LiYRhSb in F-43m, cubic
functional: DFT (PBEsol)
elastic tensor component C44: 68.58 GPa
Poisson's ratio (Voigt–Reuss–Hill average): 0.278
aggregate compressional wave velocity V_P: 4.912 km s⁻¹
polycrystalline transverse sound velocity: 2.725 km s⁻¹
Debye temperature (elastic): 346.9 K